First-principles data

We ran r2SCAN+rVV10 on Co(CH4N2S)2(SCN)2 (P-1) and found that its elastic constant C11 is 34.1 GPa, its elastic constant C12 is 15.7 GPa, its elastic constant C13 is 15.3 GPa, its elastic constant C22 is 32.4 GPa, its elastic constant C23 is 20.2 GPa and its elastic constant C33 is 56.6 GPa.
We ran DFT-r2SCAN on TiTa5 (Cmmm) and found that its elastic constant C44 is 71.5 GPa, its elastic constant C55 is 65.1 GPa and its elastic constant C66 is 42.9 GPa.
When Pd5Te (C2/m) is calculated with DFT-r2SCAN, the elastic constant C11 is 241 GPa, the elastic constant C12 is 90.6 GPa, the elastic constant C13 is 129 GPa, the elastic constant C22 is 216 GPa, the elastic constant C23 is 138 GPa and the elastic constant C33 is 200 GPa.
We ran DFT-r2SCAN on CrMn2GeC (I4/mcm) and found that its elastic constant C11 is 234 GPa, its elastic constant C12 is 17.0 GPa, its elastic constant C13 is 62.8 GPa, its elastic constant C33 is 282 GPa, its elastic constant C44 is 1.9 GPa and its elastic constant C66 is 62.3 GPa.